Relaxed structures from a DFT study of Mn substituting for Cu at the coincidence interface of Al-terminated θ-CuAl2(001) with N-terminated WC-type TaN(0001)

They can include metastable forms and reference structures, such as a clean host or a free molecule. Learned potentials proposed many of the starting structures, and made any amorphous part.

A periodic cell (Al70Cu34MnN60Ta45, net moment 3.6 μB), relaxed in r2SCAN with the first 48 atoms held:
210
Lattice="6.0007 6.0007 0 -12.0015 6.0007 0 1.5852 -1.3009 23.6396" pbc="T T T"
Al -7.888 7.92 0.048
Al -6.101 5.564 0.121
Cu -2.649 1.955 0.207
Cu -4.348 3.861 0.344
Cu -5.014 10.534 0.313
Cu 1.982 3.506 0.373
Ta 2.414 3.296 19.545
Ta -8.792 6.501 19.523
Ta 0.441 1.294 19.583
Ta -2.379 2.1 19.61
Ta -5.167 2.895 19.628
Ta -8.007 3.704 19.608
Ta -0.363 4.107 19.622
Ta 4.445 5.267 19.611
Ta -6.003 5.741 19.588
Ta 1.62 6.073 19.624
Ta -3.972 7.672 19.572
Ta -6.811 8.509 19.629
Ta -4.737 10.483 19.587
Ta -3.17 4.881 19.679
Ta -1.151 6.881 19.659
N 3.539 2.09 20.931
N -4.884 4.519 20.934
N -5.588 7.357 20.91
N 1.65 0.088 20.95
N -1.157 0.886 21.026
N -3.944 1.644 20.988
N 0.851 2.896 20.973
N -1.916 3.66 20.967
N 5.71 4.121 21.015
N 2.834 4.846 21.013
N -7.643 5.353 20.952
N 0.045 5.705 20.963
N -2.757 6.54 20.968
N -3.585 9.213 20.992
N -0.752 8.518 21.182
Al 0.135 -0.305 21.998
Al -0.708 2.571 22.012
Al -6.489 4.3 21.966
Al 3.184 6.413 22.008
Al -2.411 8.03 22.04
Al -5.239 8.851 21.987
Al 2.431 3.262 22.124
Cu -4.394 6.072 22.137
Al -8.789 6.513 22.086
Al 0.871 7.958 22.419
Cu -2.256 4.601 22.759
Al 0.235 5.35 22.809
Cu -0.26 2.574 0.235
Cu -1.973 4.679 0.649
Cu 0.572 7.697 0.606
Cu 4.323 4.393 0.694
Cu -8.522 5.127 0.692
Cu -5.41 7.98 0.74
Al -10.361 6.811 1.006
Al 2.277 5.911 1.382
Al -3.926 6.046 1.69
Al -3.292 8.909 1.669
Al -1.088 0.69 1.775
Al -1.315 6.907 2.027
Al 0.124 4.247 2.115
Al -6 3.764 2.205
Al -3.169 2.693 2.32
Al -7.204 6.71 2.294
Al -8.915 8.726 2.41
Al -6.008 9.867 2.419
Cu 0.783 1.898 3.003
Cu -8.142 4.594 3.115
Cu -2.189 4.818 3.087
Cu 3.873 4.842 3.209
Cu 0.798 7.548 3.151
Cu -5.129 7.679 3.18
Al -9.274 6.683 4.229
Al -1.227 2.687 4.273
Al -4.327 3.761 4.44
Al 5.866 5.732 4.429
Al 2.828 6.72 4.444
Al -3.135 6.79 4.377
Al -4.185 9.765 4.388
Al 1.744 3.826 4.533
Al -6.142 5.643 4.485
Al -0.166 5.667 4.509
Al -1.224 8.641 4.459
Al -7.314 8.643 4.56
Cu 0.785 1.714 5.541
Cu -2.245 4.733 5.48
Cu -8.235 4.765 5.524
Cu -5.185 7.761 5.551
Cu 3.812 4.743 5.715
Cu 0.786 7.663 5.667
Al -3.141 2.721 6.557
Al -0.268 3.647 6.622
Al -1.234 0.82 6.74
Al -4.267 5.67 6.658
Al -10.231 5.807 6.699
Al -3.162 8.731 6.732
Al -6.255 3.779 6.75
Al -1.291 6.685 6.8
Al -7.244 6.815 6.764
Al -6.209 9.77 6.8
Al 2.733 2.688 6.868
Al 1.778 5.449 6.94
Cu -2.177 4.628 7.977
Cu -8.299 4.761 7.973
Cu -5.125 7.771 7.964
Al 0.884 7.676 8.18
Cu -4.422 3.966 8.611
Al 0.498 1.506 8.876
Al 4.294 5.173 8.886
Al -2.346 2.163 8.984
Al -8.836 6.876 9.025
Al -4.896 10.565 8.956
Mn 0.006 4.157 9.097
Al -6.171 5.723 9.078
Al -3.425 6.398 9.087
Cu -6.759 3.197 9.218
Cu -6.983 8.71 9.195
Cu 2.45 3.311 9.289
Cu -0.997 6.608 9.322
Cu -3.217 8.844 9.254
Cu 1.937 5.928 9.378
Al -0.798 2.592 11.245
Al 4.036 3.694 11.248
Al -9.166 4.878 11.165
Al 6.013 5.745 11.191
Al -7.17 6.922 11.237
Al 0.533 7.248 11.227
Al -2.232 7.986 11.227
Al -5.148 8.906 11.167
Al 2.015 1.721 11.267
Al -6.297 4.101 11.345
Al 1.264 4.494 11.305
Al -1.5 5.218 11.273
Al 3.195 6.574 11.314
Al -4.38 6.025 11.379
N -1.16 0.915 12.299
N -7.59 5.289 12.302
N -10.369 6.095 12.307
N -5.554 7.322 12.296
N -8.357 8.089 12.335
N -3.556 9.293 12.326
N -6.355 10.11 12.302
N 0.852 2.884 12.368
N -1.897 3.718 12.399
N -4.818 4.54 12.421
N 2.868 4.88 12.361
N 0.063 5.692 12.399
N -2.739 6.481 12.356
N 2.017 7.643 12.408
N -0.735 8.471 12.351
Ta 0.429 1.297 13.8
Ta -2.378 2.119 13.774
Ta -5.144 2.894 13.786
Ta 2.448 3.29 13.816
Ta -7.97 3.69 13.796
Ta -0.351 4.095 13.833
Ta -3.16 4.878 13.787
Ta 4.442 5.303 13.8
Ta -5.978 5.706 13.813
Ta 1.644 6.09 13.835
Ta -8.771 6.49 13.787
Ta -1.153 6.89 13.83
Ta -3.958 7.703 13.797
Ta -6.757 8.503 13.79
Ta -4.765 10.499 13.78
N 1.628 0.093 15.223
N -1.173 0.903 15.235
N -3.967 1.702 15.247
N 3.639 2.095 15.226
N 0.835 2.891 15.246
N -1.97 3.7 15.246
N 5.636 4.1 15.227
N -4.769 4.5 15.239
N 2.845 4.897 15.248
N -7.576 5.291 15.233
N -2.767 6.492 15.248
N -5.565 7.306 15.235
N -0.763 8.499 15.248
N -3.567 9.298 15.229
N 0.031 5.704 15.272
Ta 0.428 1.292 16.688
Ta -2.369 2.096 16.704
Ta -5.168 2.896 16.712
Ta 2.435 3.295 16.688
Ta -7.963 3.687 16.698
Ta -0.37 4.096 16.716
Ta -3.168 4.893 16.719
Ta 4.438 5.297 16.699
Ta -5.967 5.694 16.697
Ta 1.635 6.098 16.717
Ta -8.769 6.491 16.672
Ta -1.165 6.895 16.725
Ta -3.964 7.688 16.694
Ta -6.765 8.497 16.692
Ta -4.767 10.491 16.686
N 1.618 0.095 18.1
N -1.173 0.893 18.124
N -3.975 1.702 18.146
N 3.627 2.101 18.098
N 0.823 2.891 18.113
N 5.632 4.095 18.127
N 2.839 4.9 18.125
N -7.577 5.295 18.111
N -5.587 7.309 18.112
N -0.77 8.501 18.149
N -3.568 9.292 18.116
N -1.98 3.699 18.152
N -4.775 4.499 18.151
N 0.027 5.702 18.151
N -2.763 6.479 18.152

A periodic cell (Al70Cu34MnN60Ta45, net moment 3.2 μB), relaxed in r2SCAN with the first 48 atoms held:
210
Lattice="6.0007 6.0007 0 -12.0015 6.0007 0 1.5852 -1.3009 23.6396" pbc="T T T"
Al -7.888 7.92 0.048
Al -6.101 5.564 0.121
Cu -2.649 1.955 0.207
Cu -4.348 3.861 0.344
Cu -5.014 10.534 0.313
Cu 1.982 3.506 0.373
Ta 2.414 3.296 19.545
Ta -8.792 6.501 19.523
Ta 0.441 1.294 19.583
Ta -2.379 2.1 19.61
Ta -5.167 2.895 19.628
Ta -8.007 3.704 19.608
Ta -0.363 4.107 19.622
Ta 4.445 5.267 19.611
Ta -6.003 5.741 19.588
Ta 1.62 6.073 19.624
Ta -3.972 7.672 19.572
Ta -6.811 8.509 19.629
Ta -4.737 10.483 19.587
Ta -3.17 4.881 19.679
Ta -1.151 6.881 19.659
N 3.539 2.09 20.931
N -4.884 4.519 20.934
N -5.588 7.357 20.91
N 1.65 0.088 20.95
N -1.157 0.886 21.026
N -3.944 1.644 20.988
N 0.851 2.896 20.973
N -1.916 3.66 20.967
N 5.71 4.121 21.015
N 2.834 4.846 21.013
N -7.643 5.353 20.952
N 0.045 5.705 20.963
N -2.757 6.54 20.968
N -3.585 9.213 20.992
N -0.752 8.518 21.182
Al 0.135 -0.305 21.998
Al -0.708 2.571 22.012
Al -6.489 4.3 21.966
Al 3.184 6.413 22.008
Al -2.411 8.03 22.04
Al -5.239 8.851 21.987
Al 2.431 3.262 22.124
Cu -4.394 6.072 22.137
Al -8.789 6.513 22.086
Al 0.871 7.958 22.419
Cu -2.256 4.601 22.759
Al 0.235 5.35 22.809
Cu -0.266 2.591 0.229
Cu 0.581 7.701 0.591
Cu 4.344 4.391 0.697
Cu -1.963 4.685 0.651
Cu -8.516 5.16 0.707
Cu -5.384 7.984 0.738
Al -10.364 6.827 1.013
Al 2.3 5.92 1.381
Al -3.907 6.046 1.696
Al -3.267 8.935 1.665
Al -1.064 0.709 1.78
Al -1.286 6.948 2.03
Al 0.165 4.265 2.115
Al -5.978 3.8 2.207
Al -3.07 2.749 2.314
Al -7.162 6.737 2.301
Al -8.888 8.742 2.412
Al -5.965 9.886 2.424
Cu 0.824 1.919 3.039
Cu -8.111 4.629 3.131
Cu -2.117 4.862 3.092
Cu 0.862 7.605 3.104
Cu 3.922 4.862 3.192
Cu -5.08 7.705 3.187
Al -1.144 2.747 4.339
Al -9.225 6.735 4.283
Al -4.248 3.836 4.404
Al 5.928 5.792 4.414
Al -3.082 6.823 4.377
Al 2.914 6.775 4.38
Al -4.149 9.804 4.401
Al -6.101 5.683 4.499
Al -0.078 5.712 4.494
Al -1.175 8.68 4.454
Al 1.807 3.854 4.558
Al -7.259 8.669 4.558
Cu -8.195 4.799 5.539
Cu -2.154 4.772 5.474
Cu 0.842 1.77 5.6
Cu 0.874 7.743 5.592
Cu -5.132 7.793 5.568
Cu 3.898 4.79 5.671
Al -3.056 2.757 6.522
Al -4.205 5.708 6.649
Al -6.207 3.831 6.738
Al -10.203 5.824 6.731
Al -1.229 6.78 6.704
Al -1.175 0.836 6.752
Al -0.126 3.717 6.801
Al 1.901 5.61 6.829
Al -7.194 6.851 6.787
Al -3.131 8.784 6.758
Al -6.178 9.793 6.8
Al 2.833 2.767 6.883
Cu -2.113 4.692 7.916
Cu -8.251 4.795 7.993
Cu -5.082 7.809 8.002
Al 0.98 7.762 8.101
Cu -4.347 4.016 8.578
Al 0.484 1.484 8.914
Al 4.191 5.181 8.88
Al -2.311 2.196 8.976
Al -8.841 6.899 9.031
Al -4.89 10.539 8.962
Al -6.115 5.727 9.091
Al -3.367 6.415 9.103
Cu -6.693 3.186 9.2
Mn -0.828 6.497 9.235
Cu -7.008 8.738 9.16
Cu 2.356 3.31 9.278
Cu -0.263 3.915 9.319
Cu 1.791 5.874 9.315
Cu -3.156 8.871 9.273
Al 4.003 3.694 11.233
Al -9.184 4.869 11.178
Al 5.99 5.731 11.181
Al -7.187 6.917 11.233
Al -2.168 7.908 11.183
Al -5.15 8.905 11.175
Al 2 1.713 11.272
Al -0.836 2.548 11.299
Al -6.312 4.097 11.345
Al 1.226 4.479 11.259
Al -1.532 5.218 11.292
Al 3.169 6.55 11.271
Al 0.502 7.244 11.27
Al -4.392 6.025 11.379
N -1.184 0.898 12.305
N 2.842 4.876 12.349
N -7.602 5.284 12.298
N -10.384 6.09 12.309
N -5.569 7.321 12.291
N -8.372 8.087 12.331
N -3.579 9.298 12.339
N -6.374 10.103 12.298
N 0.831 2.88 12.36
N -1.917 3.711 12.409
N -4.83 4.537 12.421
N 0.049 5.667 12.417
N -2.758 6.48 12.377
N 2.008 7.629 12.396
N -0.753 8.475 12.372
Ta 0.416 1.29 13.801
Ta -2.395 2.109 13.777
Ta -5.156 2.89 13.788
Ta 2.432 3.287 13.81
Ta -0.364 4.087 13.839
Ta -3.174 4.873 13.793
Ta 4.426 5.298 13.796
Ta -5.99 5.704 13.811
Ta 1.632 6.08 13.832
Ta -8.783 6.488 13.787
Ta -1.167 6.885 13.837
Ta -3.969 7.703 13.796
Ta -6.771 8.501 13.787
Ta -1.984 9.687 13.795
Ta -4.78 10.497 13.781
N 1.619 0.091 15.225
N -1.184 0.897 15.236
N -3.978 1.696 15.247
N 3.628 2.093 15.225
N 0.825 2.886 15.247
N 5.625 4.096 15.228
N -4.78 4.497 15.241
N 2.834 4.893 15.247
N -7.586 5.289 15.233
N -5.576 7.305 15.235
N -3.578 9.296 15.231
N -1.982 3.695 15.25
N 0.022 5.698 15.275
N -2.778 6.489 15.253
N -0.772 8.497 15.25
Ta 0.421 1.289 16.689
Ta -2.376 2.093 16.705
Ta -5.175 2.893 16.713
Ta 2.428 3.293 16.687
Ta -7.97 3.686 16.698
Ta -0.377 4.093 16.718
Ta -3.175 4.891 16.721
Ta 4.43 5.294 16.698
Ta -5.974 5.693 16.696
Ta 1.628 6.095 16.717
Ta -8.775 6.489 16.672
Ta -1.172 6.892 16.727
Ta -3.971 7.686 16.695
Ta -6.772 8.495 16.691
Ta -4.774 10.489 16.686
N 1.614 0.094 18.101
N -1.177 0.891 18.124
N -3.978 1.7 18.147
N 3.623 2.1 18.098
N 0.82 2.89 18.113
N 5.628 4.094 18.127
N 2.835 4.898 18.126
N -7.581 5.294 18.111
N -5.591 7.309 18.113
N -0.773 8.5 18.15
N -3.572 9.291 18.116
N -1.984 3.697 18.154
N -4.779 4.498 18.152
N 0.024 5.701 18.152
N -2.767 6.478 18.154

A periodic cell (Al70Cu34MnN60Ta45, net moment 3 μB), relaxed in r2SCAN with the first 48 atoms held:
210
Lattice="6.0007 6.0007 0 -12.0015 6.0007 0 1.5852 -1.3009 23.6396" pbc="T T T"
Al -7.888 7.92 0.048
Al -6.101 5.564 0.121
Cu -2.649 1.955 0.207
Cu -4.348 3.861 0.344
Cu -5.014 10.534 0.313
Cu 1.982 3.506 0.373
Ta 2.414 3.296 19.545
Ta -8.792 6.501 19.523
Ta 0.441 1.294 19.583
Ta -2.379 2.1 19.61
Ta -5.167 2.895 19.628
Ta -8.007 3.704 19.608
Ta -0.363 4.107 19.622
Ta 4.445 5.267 19.611
Ta -6.003 5.741 19.588
Ta 1.62 6.073 19.624
Ta -3.972 7.672 19.572
Ta -6.811 8.509 19.629
Ta -4.737 10.483 19.587
Ta -3.17 4.881 19.679
Ta -1.151 6.881 19.659
N 3.539 2.09 20.931
N -4.884 4.519 20.934
N -5.588 7.357 20.91
N 1.65 0.088 20.95
N -1.157 0.886 21.026
N -3.944 1.644 20.988
N 0.851 2.896 20.973
N -1.916 3.66 20.967
N 5.71 4.121 21.015
N 2.834 4.846 21.013
N -7.643 5.353 20.952
N 0.045 5.705 20.963
N -2.757 6.54 20.968
N -3.585 9.213 20.992
N -0.752 8.518 21.182
Al 0.135 -0.305 21.998
Al -0.708 2.571 22.012
Al -6.489 4.3 21.966
Al 3.184 6.413 22.008
Al -2.411 8.03 22.04
Al -5.239 8.851 21.987
Al 2.431 3.262 22.124
Cu -4.394 6.072 22.137
Al -8.789 6.513 22.086
Al 0.871 7.958 22.419
Cu -2.256 4.601 22.759
Al 0.235 5.35 22.809
Cu -0.265 2.597 0.246
Cu 0.585 7.694 0.606
Cu 4.332 4.4 0.692
Cu -1.963 4.682 0.664
Cu -8.522 5.165 0.683
Cu -5.389 7.986 0.72
Al -10.359 6.824 1.024
Al 2.3 5.918 1.39
Al -3.268 8.93 1.64
Al -3.904 6.035 1.693
Al -1.066 0.7 1.771
Al -1.296 6.941 2.042
Al 0.159 4.284 2.134
Al -5.95 3.777 2.217
Al -3.101 2.735 2.324
Al -7.184 6.749 2.288
Al -8.903 8.76 2.409
Al -5.992 9.875 2.413
Cu 0.796 1.933 3.025
Cu -8.102 4.614 3.077
Cu -2.127 4.848 3.123
Cu 0.844 7.569 3.146
Cu -5.084 7.693 3.139
Cu 3.909 4.869 3.212
Al -9.254 6.718 4.21
Al -4.156 9.802 4.345
Al -1.177 2.742 4.355
Al -4.264 3.789 4.445
Al -6.099 5.653 4.442
Al 5.911 5.788 4.414
Al -3.103 6.809 4.382
Al 2.888 6.773 4.426
Al -1.197 8.667 4.451
Al 1.795 3.865 4.566
Al -0.111 5.7 4.554
Al -7.3 8.676 4.561
Cu -8.197 4.8 5.474
Cu -2.175 4.765 5.522
Cu -5.17 7.771 5.49
Cu 0.822 1.777 5.579
Cu 3.894 4.786 5.709
Cu 0.819 7.717 5.667
Al -3.116 2.759 6.585
Al -4.238 5.642 6.634
Al -10.198 5.819 6.644
Al -1.19 0.856 6.746
Al -6.24 3.796 6.749
Al -7.238 6.829 6.715
Al -3.163 8.775 6.664
Al -0.145 3.712 6.795
Al -1.281 6.762 6.822
Al -6.126 9.764 6.807
Al 2.811 2.749 6.872
Al 1.889 5.618 6.859
Cu -8.291 4.798 7.913
Cu -5.111 7.673 7.861
Cu -2.132 4.655 7.995
Al 0.9 7.733 8.221
Cu -4.4 4.004 8.664
Al 4.176 5.103 8.803
Al 0.522 1.569 8.857
Al -2.319 2.148 8.995
Al -8.803 6.916 9.004
Al -4.984 10.842 8.954
Al -6.18 5.736 9.053
Al -3.387 6.422 9.073
Cu -6.837 3.22 9.194
Cu -6.859 8.706 9.198
Mn -3.427 8.947 9.231
Cu 2.385 3.302 9.281
Cu -0.213 3.967 9.309
Cu 1.815 5.848 9.333
Cu -0.948 6.576 9.322
Al 4.022 3.679 11.225
Al -9.155 4.848 11.174
Al 5.981 5.751 11.232
Al -7.178 6.917 11.239
Al 0.509 7.226 11.245
Al -2.251 7.976 11.194
Al -5.129 8.891 11.208
Al 2.02 1.705 11.267
Al -0.826 2.56 11.277
Al -6.312 4.095 11.335
Al 1.248 4.467 11.273
Al -1.523 5.205 11.266
Al 3.162 6.553 11.271
Al -4.39 6.034 11.366
N -1.182 0.902 12.303
N -7.592 5.285 12.305
N -10.374 6.085 12.303
N -5.566 7.311 12.31
N -8.362 8.084 12.337
N -0.745 8.461 12.337
N -6.361 10.101 12.296
N 0.841 2.873 12.36
N -1.911 3.708 12.401
N -4.828 4.539 12.412
N 2.857 4.871 12.351
N 0.052 5.668 12.389
N -2.75 6.473 12.351
N 2.008 7.628 12.395
N -3.567 9.298 12.397
Ta 0.423 1.291 13.802
Ta -2.39 2.108 13.772
Ta -5.152 2.887 13.779
Ta 2.44 3.284 13.811
Ta -0.36 4.086 13.831
Ta -3.169 4.871 13.784
Ta 4.431 5.295 13.799
Ta -5.983 5.7 13.814
Ta 1.636 6.079 13.827
Ta -8.776 6.486 13.79
Ta -1.162 6.882 13.823
Ta -3.963 7.697 13.806
Ta -6.765 8.498 13.793
Ta -1.974 9.684 13.802
Ta -4.769 10.494 13.79
N 1.624 0.09 15.228
N -1.18 0.897 15.236
N -3.974 1.695 15.242
N 3.633 2.092 15.227
N 0.829 2.886 15.245
N -1.977 3.693 15.245
N 5.63 4.095 15.231
N -4.774 4.493 15.238
N 2.838 4.892 15.245
N -7.58 5.287 15.237
N -2.771 6.486 15.249
N -5.571 7.301 15.24
N -0.766 8.492 15.246
N -3.571 9.293 15.239
N 0.025 5.697 15.268
Ta 0.424 1.289 16.689
Ta -2.373 2.092 16.702
Ta -5.171 2.892 16.71
Ta 2.43 3.292 16.687
Ta -7.965 3.684 16.7
Ta -0.375 4.092 16.715
Ta -3.172 4.889 16.718
Ta 4.433 5.293 16.698
Ta -5.97 5.69 16.698
Ta 1.63 6.094 16.715
Ta -8.772 6.488 16.674
Ta -1.169 6.89 16.723
Ta -3.967 7.684 16.698
Ta -6.769 8.494 16.693
Ta -4.771 10.488 16.689
N 1.616 0.094 18.102
N -1.176 0.891 18.124
N -3.977 1.699 18.145
N 3.624 2.1 18.099
N 0.821 2.89 18.113
N 5.629 4.094 18.128
N 2.836 4.898 18.125
N -7.579 5.293 18.112
N -5.589 7.308 18.113
N -0.771 8.498 18.149
N -3.57 9.29 18.117
N -1.982 3.696 18.152
N -4.776 4.496 18.152
N 0.025 5.7 18.15
N -2.764 6.477 18.153

A slab (Al70Cu34MnN60Ta45, net moment 2.6 μB), relaxed in r2SCAN with the first 48 atoms held:
210
Lattice="6.0007 6.0007 0 -12.0015 6.0007 0 0 0 35.67" pbc="T T F"
Ta 0.441 1.294 13.439
Ta 2.414 3.296 13.401
Ta -6.003 5.741 13.444
Ta -8.792 6.501 13.379
Ta -3.972 7.672 13.428
Ta -4.737 10.483 13.443
Ta -2.379 2.1 13.466
Ta -5.167 2.895 13.484
Ta -0.363 4.107 13.478
Ta -3.17 4.881 13.535
Ta 4.445 5.267 13.467
Ta 1.62 6.073 13.479
Ta -1.151 6.881 13.515
Ta -6.811 8.509 13.485
Ta -2.006 9.705 13.464
N 0.851 2.896 14.829
N -1.916 3.66 14.823
N -4.884 4.519 14.79
N -7.643 5.353 14.808
N 0.045 5.705 14.819
N -10.351 6.089 14.806
N -2.757 6.54 14.824
N -5.588 7.357 14.766
N 2.057 7.645 14.844
N -8.462 8.091 14.787
N -3.585 9.213 14.848
N -1.157 0.886 14.882
N 2.834 4.846 14.869
N -6.291 10.122 14.871
N -0.752 8.518 15.038
Al -6.489 4.3 15.822
Al -5.239 8.851 15.843
Al -0.708 2.571 15.868
Al 3.184 6.413 15.864
Al -8.789 6.513 15.942
Al -2.411 8.03 15.896
Al -5.866 11.696 15.854
Al 2.431 3.262 15.98
Cu -4.394 6.072 15.993
Al 0.871 7.958 16.275
Cu -2.256 4.601 16.615
Al 0.235 5.35 16.665
Al -6.303 6.619 17.544
Al -4.516 4.263 17.617
Cu -1.063 0.654 17.703
Cu -2.762 2.56 17.84
Cu -3.429 9.233 17.809
Cu -8.434 8.206 17.868
N -1.25 0.968 6.515
N 0.751 2.969 6.51
N -2.046 3.766 6.535
N -4.841 4.563 6.535
N 2.753 4.971 6.513
N -7.643 5.362 6.508
N -0.045 5.766 6.534
N -10.449 6.167 6.499
N -2.842 6.562 6.536
N -5.645 7.365 6.512
N 1.956 7.767 6.533
N -8.447 8.169 6.498
N -0.841 8.562 6.533
N -3.643 9.365 6.512
N -6.45 10.17 6.506
Ta 0.403 1.315 7.564
Ta -2.394 2.114 7.592
Ta -5.192 2.912 7.6
Ta 2.405 3.317 7.561
Ta -0.393 4.114 7.589
Ta -3.191 4.912 7.605
Ta 4.405 5.317 7.573
Ta -5.994 5.714 7.578
Ta 1.607 6.115 7.591
Ta -8.796 6.516 7.553
Ta -1.191 6.912 7.603
Ta -3.994 7.715 7.579
Ta -6.795 8.516 7.566
Ta -1.992 9.714 7.578
Ta -4.796 10.515 7.564
N -1.177 0.893 9.141
N 0.822 2.896 9.135
N 2.827 4.899 9.139
N -7.568 5.285 9.136
N -10.377 6.09 9.124
N -5.571 7.291 9.14
N -8.372 8.095 9.124
N -3.567 9.287 9.14
N -6.373 10.092 9.134
N -1.975 3.694 9.162
N -4.768 4.488 9.163
N 0.027 5.695 9.161
N -2.766 6.486 9.165
N 2.027 7.694 9.161
N -0.768 8.487 9.162
Ta 0.423 1.292 10.541
Ta 2.426 3.295 10.535
Ta -8.775 6.49 10.525
Ta -6.774 8.494 10.546
Ta -4.773 10.489 10.542
Ta -2.374 2.093 10.571
Ta -5.172 2.892 10.581
Ta -0.375 4.093 10.568
Ta -3.172 4.889 10.588
Ta 4.429 5.293 10.554
Ta -5.972 5.692 10.555
Ta 1.628 6.094 10.569
Ta -1.17 6.891 10.585
Ta -3.97 7.686 10.554
Ta -1.968 9.687 10.557
N -1.175 0.89 11.993
N 0.82 2.891 11.977
N -1.98 3.698 12.025
N -4.779 4.498 12.026
N 2.834 4.899 11.992
N -7.58 5.293 11.98
N 0.025 5.701 12.019
N -10.387 6.095 11.968
N -2.763 6.479 12.026
N -5.59 7.309 11.982
N 2.022 7.699 12.018
N -8.379 8.102 11.964
N -0.774 8.499 12.023
N -3.571 9.29 11.986
N -6.373 10.095 11.997
Cu -10.684 7.27 17.715
Cu 2.143 6.407 18.072
Cu -0.384 3.378 18.169
Cu -6.936 3.85 18.224
Cu -3.793 6.68 18.244
Cu -6.061 9.086 18.196
Al -8.795 5.524 18.527
Al 3.858 4.608 18.86
Al -2.336 4.717 19.225
Al -1.69 7.632 19.233
Al -5.496 11.416 19.329
Al 0.3 5.621 19.523
Al 1.739 2.889 19.623
Al -4.453 2.523 19.696
Al -1.48 1.478 19.81
Al -5.596 5.417 19.818
Al -7.341 7.42 19.914
Al -4.35 8.594 19.929
Cu -0.519 3.557 20.637
Cu 2.43 6.349 20.57
Cu -9.592 6.567 20.616
Cu -6.562 3.341 20.703
Cu -3.503 6.376 20.703
Cu -6.505 9.537 20.681
Al 4.464 5.485 21.783
Al 0.432 1.448 21.879
Al -2.667 2.574 21.893
Al 1.515 4.418 21.93
Al -7.614 5.427 21.881
Al -1.488 5.513 21.896
Al 0.4 7.38 21.949
Al -4.478 10.444 21.941
Al -4.547 4.358 22.033
Al -5.639 7.347 21.988
Al -2.563 8.433 21.96
Al -8.638 8.503 22.061
Cu -0.542 3.475 23.049
Cu -3.528 6.422 23.113
Cu 2.433 6.458 23.072
Cu -6.604 3.415 23.165
Cu -9.597 6.419 23.233
Cu -6.565 9.478 23.165
Al -5.845 11.644 24.031
Al -1.66 1.597 24.077
Al -2.565 4.416 24.242
Al 3.377 4.394 24.188
Al 0.502 5.373 24.192
Al -4.612 8.389 24.229
Al -2.682 10.307 24.229
Al -4.62 2.454 24.324
Al -5.685 5.536 24.251
Al -7.551 7.454 24.344
Al 1.466 2.423 24.397
Al -1.479 7.276 24.357
Cu -3.571 6.439 25.548
Cu -0.492 3.473 25.621
Cu -0.765 9.326 25.609
Al 2.539 6.436 25.88
Al -10.116 5.801 26.027
Al -6.356 9.793 25.962
Cu -2.847 2.769 26.083
Al -0.761 0.909 26.347
Cu 2.026 4.144 26.306
Mn -5.81 7.281 26.404
Al -7.548 5.494 26.522
Cu 0.138 5.836 26.518
Al -4.837 4.552 26.58
Cu -8.297 8.201 26.6
Al -3.626 9.032 26.609
Cu 1.287 1.965 26.939
Cu -1.74 7.455 26.944
Al -2.124 4.91 27.071
Cu 1.026 8.055 27.217
Al 4.306 5.135 28.094
Al -0.024 3.751 28.196
Al -3.835 6.656 28.155
Al -0.832 9.359 28.225
Al -2.515 1.93 28.477
Al -5.013 10.529 28.518
Al 1.767 5.786 28.57
Al -9.075 6.513 28.594
Al -6.715 8.494 28.619
Al 2.574 3.179 28.76
Al 0.095 1.096 28.924
Al -6.291 5.859 28.903
Al -0.733 6.498 28.941
Al -4.117 3.983 29.067
